DFT (r2SCAN) gives rhombohedral sodium lithium bismuth bromide NaLi2BiBr6 (R-3, No. 148) a volumetric mass density of 4.114 g/cm³, a nearest-neighbor distance averaged over all atoms of 2.744 angstrom, a cell parameter a of 6.981 angstrom, a cell length c of 20.81 angstrom and a mean bond length between the Bi site and its 6 nearest neighbours of 2.871 angstrom.
DFT (r2SCAN) predicts that Cs4ZnSb2 (R-3m) has a volumetric mass density of 3.729 g/cm³, a nearest-neighbor distance averaged over all atoms of 3.288 angstrom, a cell parameter a of 6.525 angstrom, a cell length c of 30.45 angstrom and a mean first-shell distance ⟨R⟩ for the Cs site of 4.281 angstrom.
DFT (r2SCAN) predicts that KHf2N3 (P-3m1) has a volumetric mass density of 8.799 g/cm³, a nearest-neighbor distance averaged over all atoms of 2.272 angstrom, a cell parameter a of 3.250 angstrom, a cell length c of 9.039 angstrom and a mean bond length between the K site and its 6 nearest neighbours of 2.850 angstrom.
DFT (PBEsol) predicts that orthorhombic intermetallic Pd8NiPt (Cmmm, No. 65) has a volumetric mass density of 12.89 g/cm³, a nearest-neighbor distance averaged over all atoms of 2.689 angstrom, a cell parameter a of 3.846 angstrom, a lattice parameter b of 19.27 angstrom, a cell length c of 3.841 angstrom and a mean Ni–neighbor distance (12 nearest neighbors) of 2.687 angstrom.
DFT (r2SCAN) gives tetragonal intermetallic ZrSn (P4/mmm, No. 123) a volumetric mass density of 7.815 g/cm³, a nearest-neighbor distance averaged over all atoms of 3.129 angstrom, a cell parameter a of 3.228 angstrom, a cell length c of 4.280 angstrom and a mean bond length between the Sn site and its 12 nearest neighbours of 3.162 angstrom.
DFT (r2SCAN) predicts that orthorhombic ordered HgSi0.25Ge0.75 (Pmm2, No. 25) has a volumetric mass density of 8.052 g/cm³, a nearest-neighbor distance averaged over all atoms of 2.584 angstrom, a cell parameter a of 3.855 angstrom, a lattice parameter b of 3.914 angstrom and a cell length c of 14.33 angstrom.
DFT (r2SCAN) predicts that rhombohedral potassium platinum selenide KPt2Se3 (R-3m, No. 166) has a volumetric mass density of 7.164 g/cm³, a nearest-neighbor distance averaged over all atoms of 2.613 angstrom, a cell parameter a of 7.421 angstrom, a cell length c of 19.42 angstrom and a mean bond length between the K site and its 6 nearest neighbours of 3.395 angstrom.
DFT (r2SCAN) predicts that monoclinic Mg3PI3 (Pm, No. 6) has a volumetric mass density of 3.314 g/cm³, a nearest-neighbor distance averaged over all atoms of 2.610 angstrom, a cell parameter a of 7.205 angstrom, a lattice parameter b of 4.386 angstrom, a cell length c of 7.684 angstrom and an angle between the a and c axes of the conventional cell of 90.10 degrees.
DFT (r2SCAN) predicts that Ti2AgCuAl2 (P-6m2) has a volumetric mass density of 5.714 g/cm³, a nearest-neighbor distance averaged over all atoms of 2.592 angstrom, a cell parameter a of 4.349 angstrom, a cell length c of 5.698 angstrom and a mean bond length between the Ag site and its 11 nearest neighbours of 2.790 angstrom.
DFT (r2SCAN) predicts that monoclinic magnesium bismuth oxide Mg2Bi2O7 (C2/m, No. 12) has a volumetric mass density of 5.921 g/cm³, a nearest-neighbor distance averaged over all atoms of 2.010 angstrom, a cell parameter a of 6.804 angstrom, a lattice parameter b of 9.139 angstrom, a cell length c of 5.334 angstrom and an angle between the a and c axes of the conventional cell of 101.9 degrees.
DFT (r2SCAN) gives orthorhombic titanium arsenide Ti3As4 (Pnma, No. 62) a volumetric mass density of 5.704 g/cm³, a nearest-neighbor distance averaged over all atoms of 2.541 angstrom, a cell parameter a of 11.71 angstrom, a lattice parameter b of 3.654 angstrom, a cell length c of 12.06 angstrom and a mean first-shell distance ⟨R⟩ for the As site of 2.580 angstrom.
DFT (r2SCAN) gives trigonal intermetallic Ba2Cu (P-3m1, No. 164) a volumetric mass density of 3.825 g/cm³, a nearest-neighbor distance averaged over all atoms of 3.232 angstrom, a cell parameter a of 4.699 angstrom, a cell length c of 7.678 angstrom and a mean bond length between the Cu site and its 6 nearest neighbours of 3.232 angstrom.
hybrid DFT (HSE06) gives triclinic GaAlZn2Ag2S6 (P1, No. 1) a volumetric mass density of 4.177 g/cm³, a nearest-neighbor distance averaged over all atoms of 2.314 angstrom, a cell parameter a of 6.762 angstrom, a lattice parameter b of 6.767 angstrom, a cell length c of 6.840 angstrom and a mean bond length between the S site and its 4 nearest neighbours of 2.399 angstrom.
DFT (r2SCAN) gives orthorhombic Al3B2As5 (Imm2, No. 44) a volumetric mass density of 4.182 g/cm³, a nearest-neighbor distance averaged over all atoms of 2.220 angstrom, a cell parameter a of 3.738 angstrom, a lattice parameter b of 19.13 angstrom, a cell length c of 5.299 angstrom and a mean first-shell distance ⟨R⟩ for the As site of 2.273 angstrom.
DFT (r2SCAN) gives cubic intermetallic Ti2CrFe (Fm-3m, No. 225) (remark: doubtful) a volumetric mass density of 6.136 g/cm³, a nearest-neighbor distance averaged over all atoms of 2.616 angstrom, a cell parameter a of 6.040 angstrom and a mean bond length between the Ti site and its 8 nearest neighbours of 2.616 angstrom.
DFT (r2SCAN) gives Al6PSb5 (Pmm2) a volumetric mass density of 3.994 g/cm³, a nearest-neighbor distance averaged over all atoms of 2.574 angstrom, a cell parameter a of 4.283 angstrom, a lattice parameter b of 12.88 angstrom, a cell length c of 6.040 angstrom and a mean bond length between the Al site and its 4 nearest neighbours of 2.626 angstrom.